Computed values

Zr2N (#136), under biaxial strain of -1.5% in the (001) plane
functional: PET-OMat-S (machine-learned potential)
strain energy: 7.218 meV per atom
average in-plane stress (tensile positive): -4.492 GPa

Sc2GaAlO6 (#146)
functional: DFT-PBEsol
hole conductivity effective mass (directional harmonic mean): 1.566 mₑ
G_VRH: 90.98 GPa
Young's modulus E in the Hill approximation: 237.8 GPa
C11: 354.1 GPa
C12: 174.1 GPa